{"compound": "a-InGaZnO (In:Ga:Zn = 1:1:4)", "system": "O atom (neighbours Zn at 1.90 Å (which has 3 O), Ga at 1.93 Å (5 O), In at 2.16 Å (4 O); 2.15 Å from the defect) at an O vacancy (charge +2; the missing O was bonded to 1 In and 3 Zn; nearest metals In at 1.6 Å, Zn at 2.5 Å, Zn at 2.5 Å, Zn at 2.7 Å and Ga at 3.0 Å), spectral broadening 1 eV, measured ZnO peak used as the energy calibration standard", "method": "r2SCAN with a full core hole", "remark": "not checked against measurements; a learned potential made the glass", "peak cross-section of the O K-edge absorption (1st of 5 peaks) [Mb]": 0.97, "peak cross-section of the O K-edge absorption (2nd of 5 peaks) [Mb]": 0.67, "peak cross-section of the O K-edge absorption (3rd of 5 peaks) [Mb]": 0.71, "peak cross-section of the O K-edge absorption (4th of 5 peaks) [Mb]": 0.53, "peak cross-section of the O K-edge absorption (5th of 5 peaks) [Mb]": 0.56}
{"compound": "glassy In2O3", "system": "O atom (neighbours In at 2.12 Å (which has 6 O), In at 2.12 Å (6 O), In at 2.13 Å (6 O)), pristine, quenched model 4, 1 eV broadening, energies calibrated against the measured ZnO peak", "method": "r2SCAN with half a core hole", "remark": "not checked against measurements; a learned potential made the glass", "peak cross-section of the O K-edge absorption (1st of 3 peaks) [Mb]": 1.20, "peak cross-section of the O K-edge absorption (2nd of 3 peaks) [Mb]": 0.80, "peak cross-section of the O K-edge absorption (3rd of 3 peaks) [Mb]": 0.88}
{"compound": "amorphous In-Ga-Zn oxide (In:Ga:Zn = 2:2:1)", "system": "O atom (of a hydroxyl; neighbours Ga at 1.86 Å (which has 4 O), In at 2.31 Å (6 O), Zn at 2.39 Å (5 O); H at 0.973 Å; 0.97 Å from the defect) at interstitial H (charge +1; as a hydroxyl; nearest metals Ga at 2.4 Å, In at 2.5 Å, Zn at 2.8 Å, Ga at 2.9 Å and In at 3.4 Å), 1 eV broadening, energy scale calibrated to ZnO's measured peak", "method": "r2SCAN with half a core hole", "remark": "not checked against measurements; a learned potential made the glass", "peak cross-section of the O K-edge absorption (1st of 3 peaks) [Mb]": 1.17, "peak cross-section of the O K-edge absorption (2nd of 3 peaks) [Mb]": 0.93, "peak cross-section of the O K-edge absorption (3rd of 3 peaks) [Mb]": 1.26}
{"compound": "non-crystalline In-Zn oxide of metal composition In:Zn = 1:3", "system": "O atom (neighbours Zn at 1.98 Å (which has 4 O), In at 2.10 Å (5 O), In at 2.13 Å (5 O), In at 2.40 Å (6 O)), pristine, quenched model 1, 1 eV broadening, energies calibrated against the measured ZnO peak", "method": "LAK with a full core hole on r2SCAN geometries", "remark": "not checked against measurements; a learned potential made the glass", "peak cross-section of the O K-edge absorption (the only peak) [Mb]": 1.27}
{"compound": "non-crystalline In-Ga oxide of metal composition In:Ga = 3:1", "system": "O atom (neighbours Ga at 1.89 Å (which has 4 O), In at 2.29 Å (5 O), In at 2.34 Å (5 O), In at 2.36 Å (6 O)), pristine, quenched model 2, 1 eV broadening, energies calibrated against the measured ZnO peak", "method": "r2SCAN with half a core hole", "remark": "not checked against measurements; a learned potential made the glass", "peak cross-section of the O K-edge absorption (1st of 3 peaks) [Mb]": 1.12, "peak cross-section of the O K-edge absorption (2nd of 3 peaks) [Mb]": 0.97, "peak cross-section of the O K-edge absorption (3rd of 3 peaks) [Mb]": 0.92}
{"compound": "low-density non-crystalline InGaZnO4 (mass density 5.24 g/cm³)", "system": "O atom (neighbours Zn at 1.85 Å (which has 4 O), Zn at 1.96 Å (4 O), In at 2.04 Å (5 O)), pristine, quenched model 4, 1 eV broadening, energies calibrated against the measured ZnO peak", "method": "LAK with a full core hole on r2SCAN geometries", "remark": "not checked against measurements; a learned potential made the glass", "peak cross-section of the O K-edge absorption (1st of 2 peaks) [Mb]": 0.94, "peak cross-section of the O K-edge absorption (2nd of 2 peaks) [Mb]": 0.47}
{"compound": "glassy Ga2O3", "system": "mean spectrum of 8 random O atoms, pristine, quenched model 3, 1 eV broadening, energies calibrated against the measured ZnO peak", "method": "r2SCAN with half a core hole", "remark": "not checked against measurements; a learned potential made the glass", "peak cross-section of the O K-edge absorption (1st of 2 peaks) [Mb]": 0.95, "peak cross-section of the O K-edge absorption (2nd of 2 peaks) [Mb]": 1.02}
{"compound": "a-InGaZnO (In:Ga:Zn = 5:1:6)", "system": "O atom (neighbours Zn at 1.93 Å (which has 4 O), In at 2.07 Å (5 O), In at 2.12 Å (5 O)), pristine, quenched model 4, 1 eV broadening, energies calibrated against the measured ZnO peak", "method": "r2SCAN with a full core hole", "remark": "not checked against measurements; a learned potential made the glass", "peak cross-section of the O K-edge absorption (1st of 3 peaks) [Mb]": 0.91, "peak cross-section of the O K-edge absorption (2nd of 3 peaks) [Mb]": 0.77, "peak cross-section of the O K-edge absorption (3rd of 3 peaks) [Mb]": 0.44}
{"compound": "a-InGaZnO (In:Ga:Zn = 3:1:2)", "system": "O atom (of a hydroxyl; neighbours Zn at 2.14 Å (which has 5 O), In at 2.15 Å (6 O), In at 2.57 Å (6 O); H at 0.979 Å; 0.98 Å from the defect) at interstitial H (charge +1; as a hydroxyl; nearest metals Zn at 2.4 Å, In at 2.5 Å, In at 2.7 Å, Ga at 3.0 Å and In at 3.0 Å), spectral broadening 1 eV, measured ZnO peak used as the energy calibration standard", "method": "r2SCAN with a full core hole", "remark": "not checked against measurements; a learned potential made the glass", "peak cross-section of the O K-edge absorption (1st of 3 peaks) [Mb]": 1.05, "peak cross-section of the O K-edge absorption (2nd of 3 peaks) [Mb]": 1.12, "peak cross-section of the O K-edge absorption (3rd of 3 peaks) [Mb]": 0.35}
{"compound": "a-InGaZnO (In:Ga:Zn = 10:1:1)", "system": "O atom (neighbours In at 2.08 Å (which has 5 O), In at 2.17 Å (5 O), In at 2.31 Å (6 O), In at 2.42 Å (6 O); 2.47 Å from the defect) at an O vacancy (charge +2; the missing O was bonded to 4 In; nearest metals In at 2.3 Å, In at 2.4 Å, In at 2.4 Å, In at 2.8 Å and In at 3.4 Å), spectral broadening 1 eV, measured ZnO peak used as the energy calibration standard", "method": "r2SCAN with half a core hole", "remark": "not checked against measurements; a learned potential made the glass", "peak cross-section of the O K-edge absorption (1st of 4 peaks) [Mb]": 1.11, "peak cross-section of the O K-edge absorption (2nd of 4 peaks) [Mb]": 0.81, "peak cross-section of the O K-edge absorption (3rd of 4 peaks) [Mb]": 0.74, "peak cross-section of the O K-edge absorption (4th of 4 peaks) [Mb]": 0.51}
{"compound": "a-InGaZnO (In:Ga:Zn = 1:3:6)", "system": "O atom (neighbours Zn at 1.88 Å (which has 4 O), Zn at 1.99 Å (4 O), Zn at 2.03 Å (4 O), Zn at 2.09 Å (4 O); 3.8 Å from the defect) at an O vacancy (charge 0; the missing O was bonded to 2 Ga and 2 Zn; nearest metals Ga at 1.4 Å, Ga at 1.6 Å, Zn at 2.1 Å, Zn at 2.5 Å and Zn at 3.3 Å), spectral broadening 1 eV, measured ZnO peak used as the energy calibration standard", "method": "r2SCAN with a full core hole", "remark": "not checked against measurements; a learned potential made the glass", "peak cross-section of the O K-edge absorption (1st of 3 peaks) [Mb]": 0.96, "peak cross-section of the O K-edge absorption (2nd of 3 peaks) [Mb]": 0.92, "peak cross-section of the O K-edge absorption (3rd of 3 peaks) [Mb]": 0.49}
{"compound": "amorphous In-Ga-Zn oxide (In:Ga:Zn = 4:2:3)", "system": "O atom (neighbours Ga at 1.82 Å (which has 4 O), Zn at 1.99 Å (5 O), In at 2.08 Å (6 O); 3.38 Å from the defect) at an O vacancy (charge 0; the missing O was bonded to 1 In and 2 Ga; nearest metals Ga at 1.5 Å, In at 1.7 Å, Ga at 2.9 Å, In at 3.0 Å and Zn at 3.2 Å), 1 eV broadening, energy scale calibrated to ZnO's measured peak", "method": "LAK with a full core hole on r2SCAN geometries", "remark": "not checked against measurements; a learned potential made the glass", "peak cross-section of the O K-edge absorption (1st of 3 peaks) [Mb]": 0.91, "peak cross-section of the O K-edge absorption (2nd of 3 peaks) [Mb]": 0.56, "peak cross-section of the O K-edge absorption (3rd of 3 peaks) [Mb]": 0.69}